Computed values

ordered Mg0.5Cd0.25Zn0.25S (space group P-4m2)
functional: PBEsol
static refractive index n(0) averaged over directions: 2.251
birefringence n_∥ − n_⊥ relative to the optic axis: -0.022

ordered CaS0.5Se0.5 (space group R-3m)
functional: PBEsol
static refractive index n(0) averaged over directions: 2.355
birefringence n_∥ − n_⊥ relative to the optic axis: -0.006

Sr2Sn4Te5S (space group C2/m)
functional: r2SCAN
remark: doubtful
static refractive index n(0) averaged over directions: 4.388

YIn3N4 (space group P-43m)
functional: LDA
remark: doubtful
static refractive index n(0) averaged over directions: 2.878

Sc4InAl2N7 (space group R3m)
functional: PBEsol
static refractive index n(0) averaged over directions: 2.962

ordered Sc0.5In0.25Al0.25N (space group P2/m)
functional: PBEsol
static refractive index n(0) averaged over directions: 2.915

Na5CuO2Te (space group P4/mmm)
functional: PBEsol
static refractive index n(0) averaged over directions: 1.994

GaAl2BN4 (space group I-4)
functional: PBEsol
static refractive index n(0) averaged over directions: 2.264
birefringence n_∥ − n_⊥ relative to the optic axis: 0.015